First-principles data

compound & space group & method & remark & heat of formation [eV per atom] \\
\hline
AlFeNi2C & P4/mmm & r2SCAN & - & -0.2 \\
Mg3Si2GeP6 & C2 & PBEsol & - & -0.3 \\
AsGeMgSb & No. 1 & MACE-MPA-0 (machine-learned potential) & - & -0.1 \\
AgAlCuInS4 & No. 82 & HSE06 & - & -0.7 \\
ordered SnS0.5Te0.5 & No. 123 & LDA & doubtful: it includes the strain energy of another functional's geometry & -0.3 \\
VRuCrPt & Pmmm & RPA@PBEsol & doubtful: it includes the strain energy of another functional's geometry & -0.3 \\
AuCuInSn2 & No. 156 & LDA & - & 0.0 \\
AsAuCs2 & No. 63 & HSE06 & doubtful: it includes the strain energy of another functional's geometry & -0.5 \\
FHMg & No. 129 & PBEsol+D3 & - & -1.8 \\
Fe3Rh & No. 225 & r2SCAN & - & -0.1 \\
CN4Ru2Ta3 & No. 156 & PBEsol & - & -0.4 \\
Al4Co2NiRu & No. 123 & HSE06 & doubtful: it includes the strain energy of another functional's geometry & -0.7 \\
Ba2Cu2O2S2Zn & No. 139 & PBEsol & - & -1.5 \\
ordered LuAs0.25P0.75 & No. 221 & r2SCAN & - & -1.8 \\
ordered ZnSe0.125S0.375Te0.5 & No. 5 & HSE06 & doubtful: it includes the strain energy of another functional's geometry & -0.7 \\
Co4Ir3Rh & No. 99 & optPBE-vdW & - & 0.0 \\